Calculated properties

| formula | space group | case | theory | remark | result |
|---|---|---|---|---|---|
| monoclinic AlO4Ta | C2/m | +3% shear, axes [010] and [001] | DFT-PBE | - | energy relative to the unstrained cell 2.409 meV/atom; shear stress 2.121 GPa |
| monoclinic AsP2ReTaW | Cm | - | SCAN | - | calculated band gap 0.0 eV |
| Rb2AgI3 | P-3m1 | - | MACE-MPA-0 (machine-learned potential) | - | formation energy -1.2 eV per atom |
| MoSeTe | - | freestanding sheet, both in-plane lattice constants changed by +3% | HSE06@PBE | - | calculated smallest direct gap 1.548 eV |
| Mo4Ag | Fmmm | - | EAM (force field) | - | lowest optical phonon at the zone centre (negative if imaginary) 56.66 cm⁻¹ |
| Pt2CuAl | P4/mmm | +1% biaxial strain in the (100) plane | EAM (force field) | - | volume 14 Å³ per atom |
| orthorhombic ordered GeS0.5Se0.5 | Pmn21 | (010) biaxial strain, ε = -1.2% | DFT (LDA) | doubtful: the gap is so narrow that the bands may be inverted | mean electron effective mass 0.20 electron masses |
| MgZn3O4 | Cm | +1% uniaxial strain along [001], other dimensions held | DFT-PBE | - | hole mass (harmonic mean over directions) 0.643 m_e; energy relative to the unstrained cell 0.733 meV/atom; uniaxial stress, positive in tension 1.801 GPa |
| 27R-CSi | R3m | uniaxially strained by -2.4% along [1-100] | EDIP (force field) | - | energy relative to the unstrained cell 7.348 meV/atom; uniaxial stress, positive in tension -9.442 GPa |
| tetragonal OsS6Sr2Ti | I4/m | - | DFT (LDA) | - | density of states within about 0.2 eV of the Fermi level 0.654 states/eV per atom |
| hexagonal CLi4OTe6 | P-62m | - | PBE+D3 | - | calculated band gap 0.0 eV |
| InTe | - | freestanding sheet | HSE06@PBE | - | calculated band gap 1.9 eV |
| trigonal ordered AlP0.5Sb0.5 | P3m1 | -3% uniaxial deformation along [11-20], cell otherwise fixed | DFT-PBEsol | - | calculated smallest direct gap 0.161 eV |
| triclinic CuLiMn2O4 | P-1 | - | PET-OMat-S (machine-learned potential) | - | shear modulus (Hill average) 35.76 GPa; Young's modulus (Hill average) 95.95 GPa; Poisson's ratio (Hill average) 0.342; longitudinal speed of sound in a polycrystal 5.954 km/s; transverse speed of sound in a polycrystal 2.919 km/s; elastic Debye temperature 425.3 K |
| WMoSe2Te2 | P-6m2 | -1.5% biaxial strain in the (0001) plane | PBE+D3(BJ) | doubtful | mean electronic relative permittivity 17.01 |
| GeSb2Se2Te2 | - | sheet, +1.5% uniaxial strain along a shortest lattice vector, other dimensions held | HSE06@PBE | - | calculated smallest direct gap 0.987 eV |
| HfSi7C8 | Pm | - | HSE06@PBE | - | calculated smallest direct gap 2.850 eV |
| TaNb2CN2 | P3m1 | +1% biaxial strain in the (0001) plane | DFT-PBEsol | - | lattice constant a 2.992 Å; lattice constant c 8.526 Å; density 10.22 g/cm³; mean distance to the nearest neighbour 2.223 Å; shortest distance from Nb to its first shell of neighbours 2.214 Å; longest distance from Nb to its first shell of neighbours 2.263 Å |
| ordered Mg0.5Cd0.5Cl2 | - | freestanding sheet | DFT-r2SCAN | - | calculated band gap 5.0 eV |
| orthorhombic ordered Zr0.75Ti0.25N | Imma | - | DFT-r2SCAN | - | density 6.799 g/cm³; mean distance to the nearest neighbour 2.214 Å; lattice constant a 4.520 Å; lattice constant b 4.522 Å; lattice constant c 18.05 Å |
| NbSeTe | - | freestanding sheet | MACE-MPA-0 (machine-learned potential) | without LO-TO splitting | highest zone-center phonon frequency 276 cm⁻¹ |
| Mn2FePtNi4 | Pmm2 | +1.5% biaxial strain in the (010) plane | MACE-MPA-0 (machine-learned potential) | - | volume 12 Å³ per atom |
| wurtzite CSn | - | (0001) biaxial strain, ε = +0.75% | DFT-PBEsol | - | volume 16 Å³ per atom |
| tetragonal MnO3Sb | I4mm | - | DFT-r2SCAN | - | net magnetic moment 0.0 μB per atom |